First-principles data

- Li2ZnSnTe4 in I-42m, face: (1 1 8): r2SCAN+rVV10 (remark: with most of the surface rearranged) relative area of the {118} form in the equilibrium morphology 0.0 %